We ran r2SCAN+rVV10 on the reaction Hf(NMe2)4 → Hf(NMe2)3* + NMe2* (Hf(NMe2)4 = tetrakis(dimethylamido)hafnium) at a full inhibitor layer of 1-octanethiol (bound by OctSH → C8H17S* + ½ H2; 5.7 per nm²) on bare ruthenium(0001) (1.57 nm² cell) (remark: not checked against measurements; from a constrained structure, not a true saddle) and found that its TS energy relative to separated reactants is 9.22 eV, its activation barrier relative to the adsorbed state is 9.72 eV and its shift of the transition-state energy by the inhibitor, inhibited less uninhibited surface, each at its best site is 12.41 eV.
We ran transition-state theory on HSE06-D3(BJ)//r2SCAN+rVV10 on the reaction O-H* + HfCpCl3 → O-Hf(C5H5)Cl2* + HCl (HfCpCl3 = trichloro(cyclopentadienyl)hafnium) at a full inhibitor layer of acetic acid (bound by AcOH + OH* → C2H3O2* + H2O; 6.7 per nm²), less one molecule per cell, on amorphous HfO$_{2}$ film surface with an areal OH density of 6.7/nm² (1.19 nm² cell, gas at 10 Pa) (remark: not checked against measurements; a surface atom is drawn up, over an unknown barrier; from a constrained structure, not a true saddle; one patch of a glass that a learned potential made; with estimated vibrations) and found that its log10 of the net rate per site in s⁻¹ at 150 °C, ignoring competing reactions is -18.3, its log10 of the net rate per site in s⁻¹ at 250 °C, ignoring competing reactions is -14.5 and its log10 of the net rate per site in s⁻¹ at 350 °C, ignoring competing reactions is -12.6.